DFT results

Task: estimate the HSE result for TiCu₂Zn (P4/mmm).
Answer: density of states within about 0.4 eV of the Fermi level 0.590 states/eV per atom

Q: What does r²SCAN+SOC give for TiV₂NbO₈ (P2/m)?
A: The density of states within about 0.4 eV of the Fermi level is 0.414 states/eV per atom, the largest spin moment on one atom is 1.443 μB and the largest orbital moment on one atom, in size is 0.033 μB.

Q: What does GGA-PBEsol give for Ti₂FePd₉ (P4/mmm)?
A: The density of states within about 0.4 eV of the Fermi level is 0.623 states/eV per atom, the spin polarisation near the Fermi level is -26.71 %, the shear modulus (Hill average) is 91.38 GPa, the Young's modulus (Hill average) is 238.5 GPa, the elastic constant C11 is 284.4 GPa and the elastic constant C12 is 161.2 GPa.

Task: estimate the LDA result for ScZr₃Co₈ (R3m).
Answer: density of states within about 0.4 eV of the Fermi level 1.266 states/eV per atom

Q: What does WC give for Ru₄CoPtAl₆ (P4/mmm) (+1% biaxial strain parallel to (001))?
A: The density of states within about 0.4 eV of the Fermi level is 0.629 states/eV per atom.

Task: estimate the BEEF-vdW result for ZrTiPt₁₀ (C2/m).
Answer: density of states within about 0.4 eV of the Fermi level 0.783 states/eV per atom

Q: What does MS-PBEl give for Co5Ga6 (Immm) (+2% uniaxial strain along [100]) (remark: doubtful: the average over energy may be far from the value at the Fermi level itself, and can even change the other way)?
A: The density of states within about 0.4 eV of the Fermi level is 0.453 states/eV per atom.

Task: estimate the GGA-PBEsol result for BaCaMn8As4 (P2/m) (remark: doubtful: the cells may be in different spin or electronic states, so their differences needn't come from the stated change).
Answer: density of states within about 0.4 eV of the Fermi level 0.778 states/eV per atom, spin polarisation near the Fermi level 20.25 % and largest spin moment on one atom 2.282 μB

Task: estimate the HISS result for FeRu₅Sn₆ (C2/m).
Answer: density of states within about 0.4 eV of the Fermi level 0.277 states/eV per atom, spin polarisation near the Fermi level -32.04 % and largest spin moment on one atom 3.199 μB

Task: estimate the HISS result for Co2Rh4Ni5 (P-1).
Answer: density of states within about 0.4 eV of the Fermi level 0.304 states/eV per atom, spin polarisation near the Fermi level -33.74 % and largest spin moment on one atom 2.397 μB

Q: What does rVV10 give for TaNbW6S12Se4 (Imm2)?
A: The density of states within about 0.4 eV of the Fermi level is 0.224 states/eV per atom.

Task: estimate the r²SCAN result for HfAuMn (I4mm) (fixed HfPdMn cell).
Answer: density of states within about 0.4 eV of the Fermi level 0.490 states/eV per atom, shear modulus (Hill average) 61.51 GPa, Young's modulus (Hill average) 163.6 GPa, largest spin moment on one atom 3.721 μB and Poisson's ratio (Hill average) 0.330

Q: What does mBEEF give for Ti2Ru8Zn3InGa2 (I4/mmm)?
A: The density of states within about 0.4 eV of the Fermi level is 0.977 states/eV per atom.

Q: What does r²SCAN give for MgRh4Al3 (Cmmm)?
A: The density of states within about 0.4 eV of the Fermi level is 0.184 states/eV per atom and the energy relative to the P4/mmm order is 0.378 meV/atom.

Task: estimate the mBEEF result for Ti₂Co₈Zn₃InGa₂ (I4/mmm) (fixed Ti₂Rh₈Zn₃InGa₂ cell).
Answer: density of states within about 0.4 eV of the Fermi level 0.483 states/eV per atom

Task: estimate the HSE result for Mg₂CdSnSe₄ (C2).
Answer: density of states within about 0.4 eV of the Fermi level 0.039 states/eV per atom